Calculations on a lone Cl ad-atom on Ni(111) with RPBE yield an adatom–Ni bond length (shortest) at the lowest-barrier diffusion transition state of 2.28 Å, a height h at the TS of the most favorable hop, above the top atom of the clean surface of 1.95 Å, an atoms-in-molecules (AIM) charge at the saddle point of the minimum-barrier hop of -0.50 e and an absolute Hirshfeld spin moment of the adatom at the saddle point of the easiest hop of 0.06 μB.